First-principles data

According to DD-PBE0 on HSE06 geometries, the W-vacancy pair (W_Hf–v_O) in monoclinic hafnium oxide (P21/c) (charge +1, spin 1/2, on the O site with 4 Hf at a mean 2.20 Å, about C1 symmetry, nucleus: Hf with 7 O at 2.04 to 2.23 Å, 3.38 Å from the atom with the most spin) (remark: hardly checked against measurements for such a metal; the isotropic part lacks core polarization) has a ¹⁷⁷Hf Fermi contact hyperfine interaction of 23.9 MHz and a dipolar ¹⁷⁷Hf hyperfine coupling constant T (A∥ = a_iso + 2T) of 0.65 MHz.